Calculated properties

* formation of CuOCl and N2 from CuCl and N2O by gas-phase O-atom transfer: ωB97X-D3(BJ) Hirshfeld charge on the Cu in the first reactant 0.42 e, N-O distance (reacting bond in the second reactant) 1.18 Å, N-O Mayer bond order (reacting bond in the second reactant) 1.74, Hirshfeld charge on the N at the reaction site in the second reactant 0.22 e
* interstitial O in amorphous InGaZnO4 of low density (5.24 g/cm³), at a site where it rests at charge 0 as a peroxide ion, with O bonded to Ga at 1.99 Å, In at 2.21 Å, and O bonded to Zn at 2.07 Å, In at 2.25 Å, Zn at 2.29 Å: HSE06 (relaxed in HSE06) (remark: a learned potential made the glass; not checked against measurements, and a related check on crystals missed; one site in one model; includes a lasting rearrangement of the glass; a lower form of another sort isn't counted) effective correlation energy U -1.55 eV
* Cu (Fm-3m), silicon as a solute on the (111) face, unreconstructed stepped (332) surface, 11.7 Å wide terraces, close-packed B steps with triangular microfacets, one first-layer Cu at the step bottom replaced by Si every 7.6 Å along the step: GGA-PBEsol height above the unrelaxed step edge -2.04 Å, offset from the unrelaxed step edge towards the lower terrace 0.84 Å, shortest Si-Cu distance 2.44 Å
* O2 interstitial in amorphous In-Zn oxide with a cation ratio of In:Zn = 1:1, average over sites adjacent to voids: HSE06 (relaxed in HSE06) (remark: a learned potential made the glass; not checked against measurements, and a related check on crystals missed) transition level below conduction band (0/-2) 0.48 eV, transition level below conduction band (-1/-2) 0.32 eV
* a-SiO2 slab with 4.1 surface OH per nm², reaction O-H* + Hf(NMe2)4 → O-Hf(NMe2)3* + HNMe2 (Hf(NMe2)4 = tetrakis(dimethylamido)hafnium) at a full inhibitor layer of tris(dimethylamino)(methyl)silane (bound by SiMe(NMe2)3 + H* → SiC5H15N2* + C2H7N; 1.4 per nm²), lateral cell area 1.45 nm², under 10 Pa of gas: transition-state theory on rev-vdW-DF2//r2SCAN+rVV10 (remark: not checked against measurements; one patch of a glass that a learned potential made; the slab has a lower form; with estimated vibrations) log10 of the net rate per site in s⁻¹, ignoring competing reactions (150 °C) -4.9, log10 of the net rate per site in s⁻¹, ignoring competing reactions (250 °C) -5.0, log10 of the net rate per site in s⁻¹, ignoring competing reactions (350 °C) -5.1
* amorphous oxide with a metal composition of In:Ga:Zn = 1:3:6, O atom (neighbours Zn at 1.91 Å (which has 4 O), Zn at 1.96 Å (4 O), Zn at 1.97 Å (4 O), Zn at 2.09 Å (5 O)), no defects, quench #4: r2SCAN ΔSCF (remark: not checked against measurements; a learned potential made the glass) core-level O 1s binding-energy shift (relative to its element's mean in the defect-free film) -0.13 eV
* wurtzite OZn, P incorporated on the O sublattice (P_{O}), charge 0, spin 1/2, about C1 symmetry, nucleus: O with 4 Zn at 1.96 to 1.99 Å, 3.29 Å from the atom with the most spin: HSE06 hybrid DFT principal ¹⁷O hyperfine value (smallest in size) -6.83 MHz, principal ¹⁷O hyperfine value (middle in size) -7.01 MHz, principal ¹⁷O hyperfine value (largest in size) -22.4 MHz, core-polarization part of the isotropic ¹⁷O hyperfine coupling 4.20 MHz
* an isolated pair of neutral B and Tl atoms, lowest electronic state found, classical scattering by the repulsive part of the potential, by centre-of-mass energy: scalar-relativistic CCSD(T) (remark: not checked against measurements) momentum-transfer cross section (at 100 eV) 2.83 Å², momentum-transfer cross section (at 300 eV) 1.63 Å², momentum-transfer cross section (at 1000 eV) 0.789 Å², momentum-transfer cross section (at 3000 eV) 0.355 Å²
* BCl3* on Ir(111): r2SCAN+rVV10//rev-vdW-DF2 (remark: the same calculation in rev-vdW-DF2 missed its lab check on binding energies) harmonic free energy of adsorption at 10 Pa (200 °C) -0.33 eV, harmonic free energy of adsorption at 10 Pa (300 °C) -0.07 eV, harmonic free energy of adsorption at 10 Pa (400 °C) 0.18 eV
* amorphous In-Ga-Zn oxide (In:Ga:Zn = 3:1:1), O atom (bonded to 3 In and 1 Ga; 1.86 Å from the defect) at an O vacancy (charge +2; the missing O was bonded to 2 In and 1 Ga; nearest metals Ga at 1.9 Å, In at 2.2 Å, In at 2.2 Å, In at 3.4 Å and In at 3.8 Å): HSE06 on r2SCAN geometries (remark: such values missed their lab check; a learned potential made the glass; includes a lasting rearrangement of the glass) quadrupole coupling C_Q of ¹⁷O 3.36 MHz
* CuAl (C2/m), (201) surface, outer planes as cut: AlCu/Al/Al/Al2Cu at depths of 0.0/0.1/0.8/1.6 Å, axes: 12.1 × 4.1 × 6.9 Å: optB88-vdW//rev-vdW-DF2 (remark: not checked against measurements) work function 4.68 eV
* amorphous In-Ga-Zn oxide (In:Ga:Zn = 4:2:3), O atom (neighbours Ga at 1.90 Å (which has 3 O), In at 2.07 Å (5 O), In at 2.33 Å (6 O), In at 2.40 Å (5 O); 2.42 Å from the defect) at an O vacancy (charge 0; the missing O was bonded to 2 In and 1 Ga; nearest metals Ga at 1.6 Å, In at 1.8 Å, In at 1.9 Å, In at 3.1 Å and Ga at 3.3 Å): r2SCAN with half a core hole (remark: such values missed their lab check; a learned potential made the glass) shift of the onset of the O K-edge absorption (relative to the same atom without the defect) -0.55 eV, shift of the centroid of the O K-edge absorption (relative to the same atom without the defect) -0.35 eV
* gas-phase dissociative ionization e⁻ + SnCl2(py) → SnCl2⁺ + pyridine + 2 e⁻, py: pyridine: PBE0-D3(BJ)//ωB97X-D3(BJ) (remark: not checked against measurements) thermochemical threshold energy at 0 K 10.86 eV
* an adlayer of NH2 on Mo(111), 1.2 nm² cell: rev-vdW-DF2 work function (7.5 per nm²) 2.80 eV, mean Bader charge per adsorbate (7.5 per nm²) -0.54 e, work function (9.2 per nm²) 2.86 eV, mean Bader charge per adsorbate (9.2 per nm²) -0.53 e, work function (11.6 per nm²) 2.94 eV, mean Bader charge per adsorbate (11.6 per nm²) -0.51 e
* CSi (P63mc), interstitial sodium at the basal 30° Shockley partial with an carbon core, 4H polytype, Burgers vector 1/3⟨1-100⟩, line along ⟨11-20⟩, glide plane (0001), core structure: glide set, with its core atoms paired along the line, one defect per 12.3 Å of line: r2SCAN meta-GGA distance from Na to its nearest atom (in the bulk, charge +1) 2.09 Å, Löwdin charge of Na (in the bulk, charge +1) 0.82 e
* NNb2 (P-31m), interstitial H diffusion, H surrounded by 4 Nb and 3 N at the rate-determining saddle point for three-dimensional diffusion: r2SCAN meta-GGA vibrational energy ħω of H in the fixed host (lower of two modes across the path) 193 meV, vibrational energy ħω of H in the fixed host (higher of two modes across the path) 242 meV